## tetragonal EuAgSeF [P4/nmm, No. 129]
DFT (r2SCAN) results
closest Eu–F contact distance: 2.50 Å
closest Ag–Se contact distance: 2.79 Å

## monoclinic Ti3O3N2 [Cm, No. 8]
DFT (r2SCAN) results
remark: signs depend on the cell's orientation
d31: 0.1 pC/N
d32: 1.3 pC/N
d33: 2.9 pC/N
d35: 4.7 pC/N

## hexagonal Ba4Nb2O9 [P6_3/m, No. 176]
DFT (r2SCAN) results
average phonon frequency of the Ba atoms: 98 cm^-1
average phonon frequency of the Nb atoms: 253 cm^-1
average phonon frequency of the O atoms: 371 cm^-1

## R-Nb2O5 [C2/m]
DFT (r2SCAN) results
static k value: 21.7
experiment: Nb2O5 (amorphous): static permittivity = 40